Simulation summary

crystal  space group  system  functional  remark  result
reaction HCNH(g) + e⁻ → NH⁺(g) + CH(g) + 2e⁻  -  parent molecule: iminomethyl radical  r2SCAN-D4//ωB97X-D3(BJ)  not checked against measurements; a ground state's spin is unsure  0 K thermochemical threshold energy 20.77 eV
gaseous SrI2  -  name: strontium diiodide  PBE0-D3(BJ)//ωB97X-D3(BJ)  not checked against measurements  vertical ionization potential 8.57 eV; adiabatic ionization energy (rearranged cation) 8.04 eV; AEA 1.32 eV
gaseous SeO2Br  -  name: bromodioxoselenium  ωB97X-D3(BJ)  -  Hirshfeld charge of the selenium atom 0.59 e; Hirshfeld atomic charge of each O -0.28 e; Hirshfeld charge of the bromine atom -0.02 e; Se Hirshfeld spin population 0.25; Hirshfeld spin population per O atom 0.26; Br Hirshfeld spin population 0.23
pristine (0001) facet of hexagonal-phase La₂O₃  -  C atom (in C3H9Si; bonded to 3 H and Si; one of 2 alike) of the adsorbed product of the step SiMe3(NMe2) → SiMe3* + NMe2*, adsorption density 0.83 nm⁻²  HSE06 ΔSCF on r2SCAN+rVV10 geometries  not checked against measurements; the product may have lower forms; a little less sure, as it converged slowly  C 1s core-level shift relative to C bonded to 3 H and one Si in gas-phase SiMe3(NMe2) -0.77 eV
sinoite (Si₂N₂O)  -  substitutional antimony impurity at the silicon site, net charge +1 e  r2SCAN  -  Bader effective charge of an individual O atom at a distance of 3.3 Å from the defect center -1.64 e; Bader effective charge of an individual N atom at a distance of 3.5 Å from the defect center -2.31 e
WC-type TaN  -  substitutional manganese impurity at the tantalum site  r2SCAN  not checked against measurements  algebraically smallest eigenvalue of Pij, the elastic dipole tensor (positive if the crystal expands) -9.3 eV; intermediate principal elastic dipole component (sign convention: positive = expansive) -2.6 eV; highest principal component of the elastic dipole tensor, P_max (positive for expansion of the host) -2.6 eV
near-interfacial V_O in an amorphous Al₂O₃/InGa₃Zn₂O₈ bilayer, both layers amorphous  -  4.9 Å into the amorphous InGa3Zn2O8 from interface 1, total charge 0, reaction: the O vacancy + H2 → 2 H on its cations  RPBE + transition-state theory with a kT/h prefactor  one path at one site in one model; not checked against measurements  log10 kf (kf in s⁻¹, ZPE-corrected) at 125 °C 1.6; log10 kf (kf in s⁻¹, ZPE-corrected) at 400 °C 6.5; log10(k_rev/s⁻¹) with zero-point energy correction at 125 °C 0.5; log10(k_rev/s⁻¹) with zero-point energy correction at 400 °C 5.8
AlN  P6₃mc, hexagonal  ordered C-for-N substitution (1 per 8 N sites), wurtzite structure, neutral Al8N7C cell of symmetry Cm, in tension along [0001], other stresses relaxed  r2SCAN  the cell distorts with no load, and only one orientation of that was followed  E_strain at tensile strain ε = 1% 0.8 meV/atom; E_strain at tensile strain ε = 2.5% 5.2 meV/atom; E_strain at tensile strain ε = 3.1% 8.1 meV/atom
bixbyite (Ia-3) In₂O₃ with a hydroxylated (111) face carrying bridging OH at an areal density of 3.4 nm⁻²  -  C atom (in C6H6N; bonded to H and 2 C; one of 5 alike) of the adsorbed product of the step OH* + aniline → NHPh* + H2O, adsorption density 0.56 nm⁻²  HSE06 ΔSCF on r2SCAN+rVV10 geometries  not checked against measurements; the product may have lower forms  core-level C 1s binding-energy shift (relative to C bonded to H and 2 C in gaseous aniline, 1.39 and 1.40 Å from its heavy neighbours) -1.32 eV
ring ligand loss from adsorbed Ru(cyclo[CH₂CHCHCHCHCH])(CO)₃ to give Ru(CO)₃* and cyclo[CH₂CHCHCHCHCH]* on the Al termination of RuAl(100)  -  -  r2SCAN+rVV10//rev-vdW-DF2  the same calculation in rev-vdW-DF2 missed its lab check  activation energy from the adsorbed reactant 0.07 eV
amorphous oxide with a metal composition of In:Ga:Zn = 5:1:3  -  O atom (neighbours In at 2.10 Å (which has 5 O), In at 2.12 Å (6 O), Zn at 2.13 Å (5 O), In at 2.14 Å (6 O)), defect-free, melt-quenched sample 4, broadened by 1 eV, energy scale aligned to the experimental peak of ZnO  r2SCAN with a full core hole  not checked against measurements; a learned potential made the glass  O K-edge XANES peak height (absolute cross section, peak 1 of 2) 1.10 Mb; O K-edge absorption cross section at the 2nd of 2 peaks 0.83 Mb
disordered RuO₂ layer on Ru(0001), with 3.8 OH per nm² (a model of ruthenium's native oxide)  -  reaction pyridine → C5H4N* + H* (by C-H scission), 1.57 nm² surface unit cell  rev-vdW-DF2//r2SCAN+rVV10  not checked against measurements; its electronic state is in doubt; one patch of a glass that a learned potential made  E(adsorbed products) − E(separated reactants) -0.32 eV
amorphous Al₂O₃ surface with an OH density of 7.2 nm⁻²  -  reaction O-H* + SiMe2(tBu)(NMe2) → O-SiMe2(tBu)* + HNMe2 (SiMe2(tBu)(NMe2) = (tert-butyl)(dimethylamino)dimethylsilane), 1.11 nm² supercell, gas pressure 10 Pa  transition-state theory on rev-vdW-DF2//r2SCAN+rVV10  this method missed its lab check on sticking probabilities; one patch of a glass that a learned potential made; the saddle may be that of another motion; the slab has a lower form  Arrhenius activation energy at 250 °C, relative to the adsorbed state 1.30 eV; log10(k/s⁻¹) from the adsorbed state at 250 °C -1.5; log10 kr (reverse reaction, kr in s⁻¹) at 250 °C -5.0; log10 of the reaction probability at 250 °C -12.0
gaseous ZrBr(NMe2)3  -  -  PBE0-D3(BJ)  -  interatomic distance between the central zirconium atom and the bromine atom of the ligand 2.574 Å; interatomic distance between the central zirconium atom and the nitrogen atom of the ligand 2.019 Å; intrinsic atomic orbital charge on the central Zr 1.29 e; Bader charge of the central Zr atom 2.33 e
amorphous oxide with a metal composition of In:Ga:Zn = 2:1:3  -  In atom (bonded to 5 O; 3.65 Å from the defect) at interstitial H (charge -1; as a hydroxyl; nearest metals Zn at 2.5 Å, Zn at 2.5 Å, Zn at 2.6 Å, In at 2.7 Å and In at 2.7 Å)  LAK on r2SCAN geometries  such values missed their lab check, which had only other elements; a learned potential made the glass; metals trap two of the electrons, and in HSE06 such forms are almost never as stable as charge +1; includes a lasting rearrangement of the glass; the sign means little, as η is near 1  ¹¹⁵In NMR quadrupolar coupling parameter C_Q -228 MHz
bare Cr₂O₃(011̄2) surface  -  reaction Cr* + 3 Hhfac(g) → Cr vacancy holding 3 H + Cr(hfac)3(g) at a top Cr atom (originally bonded to 5 O), surface unit cell of 1.32 nm²  HSE06-D3(BJ)//r2SCAN+rVV10  r2SCAN+rVV10 missed its lab check on which materials etch  ΔE_overall per atom removed -2.30 eV